Computed values

BiLuLi₂Te₄ (space group P2/m) / BEEF-vdW / volume per atom: 29.6 Å³ per atom
ZrTi3O2S2 (space group P3m1) / SevenNet-0 (machine-learned potential) (remark: doubtful: it relaxed to a cell whose proportions differ from the given one's by over 8%) / softest optical mode frequency at q = 0 (negative if unstable): 35.57 cm^-1
ZnI₂ (space group P3̄m1) / BEEF-vdW / softest optical mode frequency at q = 0 (negative if unstable): 36.95 cm^-1
BaCuZnAs2 (space group I-4m2) / GGA-PBEsol / intrinsic resistivity at 300 K: 42.5 μΩ·cm
NbZrGe₂Sb₂ (space group P4mm), -3% biaxial strain in the (001) plane, other dimensions held / MACE-MPA-0 (machine-learned potential) (remark: without LO-TO splitting) / highest Γ-point phonon frequency: 275 cm^-1
WZr₂Si₆ (space group C222) / r²SCAN / electron-phonon mass enhancement parameter λ: 0.279 / conduction-electron mean free path at 300 K: 13.25 nm
RuCoMo₄Nb₆ (space group I4/mmm) / HISS / electronic DOS in a window of about ±0.4 eV centered on the Fermi energy: 0.532 states/eV per atom / spin polarisation near the Fermi level: 21.82 % / largest local spin magnetic moment μ_spin: 1.848 Bohr magnetons / formation energy referenced to the P4/mmm phases of Nb₃Mo₂Co and Nb₃Mo₂Ru: -112.4 meV atom⁻¹
AlGa₄BN₆ (space group R3), at 8 GPa / r²SCAN (remark: without LO-TO splitting) / highest Γ-point phonon frequency: 833 cm^-1
ordered Cd₀.₇₅Zn₀.₂₅Se₀.₇₅Te₀.₂₅ (space group P3m1) / Stillinger-Weber (force field) / bulk modulus: 54 GPa
Pb4Cd2Se3STe2 (space group Cm) / HSE / computed band gap E_g: 0.79 eV
CaAg2Ge2 (space group I4/mmm), on the lattice of CaNi2Ge2 / r²SCAN / average nearest-neighbor distance: 2.478 angstrom / average nearest-neighbor distance at the 4-coordinate Ag site: 2.458 angstrom
SrPd2Zn (space group R-3m) / GGA-PBEsol / formation energy per atom: -0.55 eV per atom
NaRbO (space group R3̄m) / r²SCAN (remark: doubtful: two programs disagree under PBEsol) / volume per atom: 21.3 Å³ per atom
2H-CuYO₂, +0.8% biaxial strain in the (10-10) plane / WC / volume per atom: 15.3 Å³ per atom
half-Heusler SnPdZr, +2% biaxial strain in the (111) plane, other dimensions held / GW (G₀W₀@PBEsol) / computed band gap E_g: 0.56 eV
TiTa₂N₃ (space group Cm) / PET-OMAD-S (machine-learned potential) / formation energy per atom: -1.49 eV per atom
OsTi₂ (space group P3̄m1) / LDA / magnetic moment per atom: 0.00 Bohr magnetons per atom
MoCuZn (space group P4mm) / AM05 / formation energy per atom: 0.11 eV per atom
BaTa2Se6 (space group P-31m) / GGA-PBEsol (remark: doubtful) / ε_∞ (isotropic average): 12.16 / directionally averaged long-wavelength refractive index: 3.488
Ti3Ru (space group Fm-3m) / r²SCAN / total energy with respect to the Immm structure: 71.69 meV atom⁻¹
AlY₃Se₂ (space group C2/m) / GGA-PBEsol / electronic DOS in a window of about ±0.4 eV centered on the Fermi energy: 0.288 states/eV per atom / highest Γ-point phonon frequency of the simulation cell: 301.5 cm^-1
Sn₂ZnBeAs₄ (space group I4̄) / GGA-PBEsol / volume per atom: 23.4 Å³ per atom
InSc₂Mg (space group Fm3̄m) / BLYP / volume per atom: 23.2 Å³ per atom
K2Tl2Se3S (space group Fmm2) / GGA-PBEsol / bulk modulus: 22 GPa